Computed values

According to HSE, Ge$_{17}$Se$_2$ (P$\bar{3}$m1) has a calculated least direct gap of 0.78 eV.